Simulation summary

the saddle point for acidic hydrolysis of the Ta-O bond in TaO(OH)₂-OTaO(OH)₂, a cluster model of Ta₂O₅, by H₃O⁺ in water (6 further explicit waters, etchant at 1 mol/L, hydrolysis; at this point: Ta-O breaks) was studied in B3LYP-D4/C-PCM, where its Ta–O distance to the leaving group equals 3.066 Å and its magnitude of the imaginary vibrational frequency equals 130 cm^-1.